Calculated properties

formula; system; method; remark; result
hydrogenated amorphous silicon carbonitride (a-SiCN:H, 39 at.% H, Si₃₆N₂₂C₂₈H₅₄ cell); reaction Si-CH3 + H2 → Si-H + CH4 of one molecule with one Si-CH3 bond, for one typical 1.87 Å bond joining the target Si (neighbors: 1 H, 3 C) to the leaving C (neighbors: 3 H, 1 Si, angles to this bond 105°, 113° and 114°); r²SCAN on r²SCAN+rVV10 geometries; "barely checked against measurements; the glass is a bond-switching model; other bonds change too; probably about 0.2 eV too low, to judge by coupled cluster on molecules"; "transition-state energy relative to the gas-phase molecule and pristine glass 2.79 eV; energy barrier relative to the most stable pre-reaction complex at the bond 2.84 eV"
methylated amorphous SiO₂ with 2.8 × 10¹⁴ Si-CH₃/cm² and 1.4 × 10¹⁴ OH/cm² (SiOCH model); "reaction O-H* + Si2Cl6 → O-Si(SiCl3)Cl2* + HCl at a full inhibitor layer of (dimethylamino)trimethylsilane (bound by SiMe3(NMe2) + H* → SiC3H9* + C2H7N; 0.7 per nm²), 1.45 nm² periodic slab model"; rev-vdW-DF2//r²SCAN+rVV10; "not checked against measurements; one patch of a glass that a learned potential made; the slab may have a lower form"; "saddle-point energy relative to the isolated reactants 0.92 eV; barrier height measured from the adsorbed state 1.39 eV; ETS(inhibited) − ETS(uninhibited), each at its best site 0.58 eV; adsorbed-product state energy with respect to the isolated reactants -0.22 eV; ΔE_rxn (separated reactants → separated products) 0.10 eV"